DFT results

- diamond(111), with one H on each top C atom, after replacing 13.7 H per nm² by F, removal of one surface atom as CF(g), lateral cell area of 0.88 nm²: r2SCAN+rVV10 (remark: not checked against measurements; an upper bound) removal energy at the easiest site found, with any ligands taken from the surface 9.38 eV
- Q³ α-cristobalite SiO₂(101) surface (4.9 SiOH nm⁻²), band of the O-H stretch of OH bonded to Ru and Si (one mode per cell) at the reacting site before the step O-Ru(C5H5)* + HCOOH → O-Ru(O2CH)* + CpH (earlier: RuCp2 binds at O-H and loses Cp as CpH), lateral cell size 1.6 nm²: r2SCAN+rVV10 (remark: not checked against measurements) absolute IR intensity A per cell (E-field perpendicular to the surface) 8.1 km/mol
- Sb 5-atom cluster supported on TiN(111) with a complete O layer occupying the next layer of N sites, unreacted with the surface: r2SCAN+rVV10 (remark: this method missed its lab check; an idealized termination; the flat form isn't level) energy of the heaped or upright form relative to the flat-lying form -1.67 eV
- a regular Al-O bond near the interface of amorphous Al2O3 on monolayer WSe2, 1.8 Å into the amorphous Al2O3 from interface 1, total charge 0, reaction: among the atoms of Al-O + HF, a step that breaks Al-O and O-H and forms Al-F and O-H: r2SCAN+rVV10 (remark: one path at one site in one model; a more direct path may be much lower; may include a change elsewhere in the stack; the top is that of the reactants' approach, before the bond breaks; not checked against measurements) relative energy of the transition state (zero: separated neutral site and HF gas molecule) -0.82 eV
- fluorinated m-HfO₂(1̄11) with 18.3 F/nm², reaction Hf(C2H5)* + F* + C2H6(g) → Hf(C2H5)2* + HF(g) at a top Hf atom (originally bonded to 6 F; already out on the surface, 6.3 Å from its lattice site), reconstructed surface, 1.31 nm² cell: ωB97M-V//r2SCAN+rVV10 (remark: not checked against measurements; the surface has many rebuilt forms, and lower ones may exist; the surface is metastable, as it has a lower form) reaction energy of ligand uptake 2.41 eV
- gas-phase abstraction Mo(PhEt)2 + CH3 → Mo(cyclo[C(CH2CH2)CHCHCHCHCH])(PhEt) + CH4, PhEt: ethylbenzene: r2SCAN-D4//ωB97X-D3(BJ) (remark: the same calculation in ωB97M-V missed its lab check on transition metals' reaction enthalpies) enthalpy of reaction at 298 K -16.9 kJ mol⁻¹
- ordered In₀.₅Al₀.₅P in #115, Ba(Al) defect, at the chemical-potential limit giving the lowest formation energy, Δμ(Ba) = -2.41 eV, Δμ(Al) = -1.19 eV (elemental references): r2SCAN with HSE06 band edges + a polaron self-interaction correction (remark: not converged with the cell's size; not checked against measurements) defect formation energy at the valence band maximum (q = 0) 3.06 eV
- the aqueous cleavage of the Si-N bond of Si(NH2)2(OH)-NHSiH3 (a cluster model of silicon nitride) by HF2⁻, 6 further explicit waters, etchant at 1 mol/L, associative path: ωB97M-V/SMD//B3LYP-D4 (remark: this method missed its lab check) product complex (PC) electronic energy relative to infinitely separated reactants -133.7 kJ mol⁻¹
- elementary step CHCHNH₂* → CHCHNH* + H* at the Co/Si-terminated (110) surface of CoSi₂: rev-vdW-DF2 N-H bond length in the transition state (breaking bond) 1.38 Å, TS imaginary mode frequency with a frozen slab (absolute value) 1197 1/cm, net Bader charge on the adsorbate in the activated complex -0.83 e, ΔZPE‡ (forward) -0.19 eV
- O_i near the o-Hf₀.₅Zr₀.₅O₂(100)/a-SiO₂ interface, 0.4 Å into the orthorhombic Hf0.5Zr0.5O2 from interface 2, bonded to 1 Hf + 1 Si + 1 Zr at charge +2, bonded to 1 Hf + 1 Si + 1 Zr at charge -2: HSE06 (remark: one site in one model; the defect moves or rebonds away from this site; this method missed its lab check) isotropic hyperfine coupling constant A_iso of the 17O nucleus with the most spin density, charge state +1 -54.7 MHz
- the reaction Mo(PhMe)2* → Mo(PhMe)* + PhMe* on Mo(110) precovered with 1.1 PhMe per nm², 1.75 nm² cell: harmonic transition-state theory on RPBE//rev-vdW-DF2 (remark: the barrier may be far too high, as the path may not begin at the reactant's lowest pose; the path may rise further; only an estimate, as no saddle converged; may be too fast, as any rise to the separated fragments isn't counted; the reactant is unbound in this method, so this means little) log10 of the forward rate constant in s⁻¹ at 200 °C 2.9, log10 of the forward rate constant in s⁻¹ at 300 °C 4.6, log10 of the forward rate constant in s⁻¹ at 400 °C 5.8
- amorphous In-Zn-O with In:Zn = 5:1, O atom (bonded to 3 In and 1 Zn; to 4 In without the defect; 2.92 Å from the defect) at an O vacancy (charge +2; the missing O was bonded to 4 In; nearest metals In at 2.0 Å, In at 2.5 Å, In at 2.9 Å, In at 3.0 Å and Zn at 3.2 Å): HSE06 on r2SCAN geometries (remark: such values missed their lab check; a learned potential made the glass; includes a lasting rearrangement of the glass) electric quadrupole coupling constant C_Q of the O-17 nucleus -3.51 MHz